crystal & case & functional & remark & initial-state O 1s core-level shift (CLS) from the mean O binding energy in the defect-free film [eV] & initial-state ΔBE(O 1s) vs. the same atom without the defect [eV] \\
\hline
amorphous InGaZnO$_4$ & O atom (neighbours Ga at 1.89 Å (which has 3 O), Zn at 1.99 Å (4 O), Zn at 2.01 Å (4 O), Ga at 2.34 Å (5 O); 1.63 Å from the defect) at an O vacancy holding one H (charge -1; as H on metal; the missing O was bonded to 2 Ga and 2 Zn; nearest metals Zn at 2.0 Å, Ga at 2.0 Å, Zn at 2.0 Å, Ga at 2.4 Å and Zn at 3.3 Å) & DFT (r2SCAN) & not checked against measurements; a learned potential made the glass; metals trap two of the electrons, and in HSE06 such forms are almost never as stable as charge +1; without the cell's charged background, about 0.2 eV higher per unit of positive charge; with the core hole its sign may differ & -0.34 & -0.71 \\